formula  symmetry  system  method  remark  result
alpha-Al2O3  R-3c  complex of a substitutional Y impurity at the Al site and an O vacancy, net spin 0 μB at charge +2 and 1 μB at charge +1, in a metastable form at charge +1  DD-r2SCAN  such values missed their lab check  vertical emission energy for radiative capture of an electron by the defect in charge state +2 3.88 eV; vertical absorption energy for exciting an electron from the defect at charge +1 to the conduction band 6.95 eV; classical (Franck-Condon) emission energy for radiative hole capture at charge +1 3.20 eV; vertical optical transition energy for hole ionization at q = +2 6.27 eV
periclase (MgO)  -  substitutional Rh impurity at the Mg site, net spin 1 μB at charge +2 and 0 μB at charge +1  DFT (r2SCAN)  such energies were too low in their lab check  vertical emission energy for radiative capture of an electron by the defect in charge state +2 4.56 eV; vertical optical transition energy for hole ionization at q = +2 1.13 eV